First-principles data

Q: What does r²SCAN+rVV10 give for InCdAsTe (Pmn2_1, no. 31)?
A: The E_f is -0.4 eV atom⁻¹.

Q: What does DFT (r2SCAN) give for intermetallic Zr4W3Mo3Re2(11-23) surface (P-6m2, no. 187)?
A: The surface formation energy is 3.0 J/m².